Task: estimate the r2SCAN result for orthorhombic Bi1 Mg5 Pd6 in Cmmm.
Answer: plasma frequency 5.06 eV, rms band velocity at the Fermi level 6.75 ×10⁵ m/s, λ × ρ0 13.7 ×10⁻¹⁶ Ω m², lowest plasma frequency ωp 5.01 eV, maximum plasma frequency 5.15 eV and best-axis ρλ 13.0 ×10⁻¹⁶ Ω m²

Task: estimate the r2SCAN result for Ca2Pd2Sn in Immm.
Answer: unscreened free-carrier plasma energy ħω_p 4.59 eV, smallest principal Drude plasma energy ħω_p 2.19 eV, lowest plasmon energy ħω_pl 10.83 eV, plasmonic quality factor −ε1/ε2 at 633 nm 0.57, solar absorptance at zero transmittance 39 % and T_lum (film thickness 10 nm) 42 %

Q: What does r2SCAN give for orthorhombic In1 K2 Li1 P2 in Cmce?
A: The atomic volume is 24.9 Å³ per atom.

Q: What does r2SCAN give for hexagonal Al1 Rh1 Sc1 in P-62m?
A: The CIELAB lightness L* is 76, the CIE a* is 3, the color parameter b* is -4 and the CIELAB chroma is 6.

Q: What does r2SCAN give for Pu2Te4O11Cl2 in P-1?
A: The average electron effective mass is 40.00 m₀.

Task: estimate the r2SCAN result for tetragonal ordered ScIn₀.₈Al₀.₂ in P4/mmm.
Answer: nearest-neighbour Sc–Al distance 3.00 Å and nearest-neighbour Sc–In distance 3.13 Å

Task: estimate the r2SCAN result for orthorhombic Ga2 Mg5 Sn2 in Cmce.
Answer: closest Ga–Ga contact distance 2.53 Å, nearest-neighbour Mg–Ga distance 2.70 Å and nearest-neighbour Mg–Sn distance 2.99 Å

Q: What does r2SCAN+rVV10 give for orthorhombic Ir1 S4 Ta1 in Pmn2₁?
A: The 11 component of the elastic stiffness tensor in Voigt notation is 208 GPa, the 12 component of the elastic stiffness tensor in Voigt notation is 44.4 GPa, the 13 component of the elastic stiffness tensor in Voigt notation is 16.6 GPa, the 22 component of the elastic stiffness tensor in Voigt notation is 174 GPa, the 23 component of the elastic stiffness tensor in Voigt notation is 14.3 GPa and the 33 component of the elastic stiffness tensor in Voigt notation is 39.9 GPa.